Computed values

[MACE-MPA-0 (machine-learned potential)] Zr4CuAs (P4/mcc), (101) surface, 4.1 Å film: surface energy = 1.48 J/m2
[DFT-PBEsol] CdSbO2Cl (010) surface (No. 11), 8.0 Å slab: surface energy = 0.46 J/m2
[SevenNet-l3i5 (machine-learned potential)] TaAgS2 (10-10) surface (No. 194), 11.4 Å slab: surface energy = 0.87 J/m2
[DFT-PBEsol] LaAuCuGa2 (110) surface (No. 129), 8.7 Å slab: surface energy = 1.20 J/m2
[DFT-HSE06] Lu2O3 (R-3c), (0001) surface, 9.8 Å film: surface energy = 1.65 J/m2
[DFT-HSE06] Sc3RhCu2 (10-10) surface (No. 164), 7.8 Å slab (remark: doubtful: it includes the strain energy of another functional's geometry): surface energy = 1.63 J/m2
[DFT-PBEsol] Ru2CuO6 (100) surface (No. 136), 4.5 Å slab: surface energy = 1.18 J/m2
[EAM (force field)] 4H-Ag (P63/mmc), (10-11) surface, 4.2 Å film: surface energy = 0.69 J/m2 [experiment: Ag (Fm-3m): mean surface energy 1.14 J/m² (crystal-vapor)]
[DFT-HSE06] YPt3P (100) surface (No. 107), 7.9 Å slab (remark: doubtful: it includes the strain energy of another functional's geometry): surface energy = 1.59 J/m2
[DFT-r2SCAN] KHgS (001) surface (No. 12), 7.1 Å slab: surface energy = 0.20 J/m2
[SCAN+rVV10] SrSbO2Cl (010) surface (No. 11), 4.2 Å slab (remark: doubtful: it includes the strain energy of another functional's geometry): surface energy = 0.49 J/m2
[rev-vdW-DF2] Hf3Cu (110) surface (No. 123), 4.4 Å slab (remark: doubtful: it includes the strain energy of another functional's geometry): surface energy = 1.88 J/m2